First-principles data

Pd3Se4 (No. 227) by HSE12s → minimum optical phonon frequency ω_min at the Γ point (imaginary modes negative) 85.78 cm⁻¹
Br2H6SSe (No. 160), under biaxial strain of -0.5% in the (0001) plane by rev-vdW-DF2 (remark: doubtful) → average electron effective mass 0.32 m_e
Hf5Ir (No. 65), at 4 GPa by MGGAC → near-Fermi-level density of states (DOS, window half-width ≈ 0.2 eV) 1.082 states/eV per atom
Ba2Bi2Sn (No. 71) by PBEsol → near-Fermi-level density of states (DOS, window half-width ≈ 0.2 eV) 0.514 states/eV per atom
Fe8MnPdPt2 (No. 38) by r2SCAN+rVV10 (remark: not the ground state) → total magnetic moment per atom 2.41 μ_B/atom
CaCu5-type Co5La (No. 191) by MACE-MPA-0 (machine-learned potential) → formation energy from the elements -0.01 eV atom⁻¹
ordered Ga0.75Al0.25P0.5As0.5 (No. 42), under biaxial strain of +1% in the (100) plane by MS2 → strain energy 2.352 meV per atom, average in-plane stress (tensile positive) 1.728 GPa
ordered In0.6Al0.3Ga0.1P (No. 6), under biaxial strain of -1.5% in the (100) plane by MACE-MPA-0 (machine-learned potential) → atomic volume 23.8 A^3/atom
Au4Ni4Zr (No. 139) by r²SCAN → atomic volume 14.8 A^3/atom
ordered Sn1.5Si1.5N4 (No. 5) by HSE06 → average electron effective mass 0.29 m_e
Lu3Sb2Te (No. 194) by PET-MAD-S 1.6 (machine-learned potential) → K0 66 GPa
scheelite LuNbO4 (No. 88) by PBEsol → minimum optical phonon frequency ω_min at the Γ point (imaginary modes negative) 99.76 cm⁻¹, ⟨ε∞⟩ 5.042, n∞ (orientational average) 2.245, birefringence Δn (ne − no) -0.079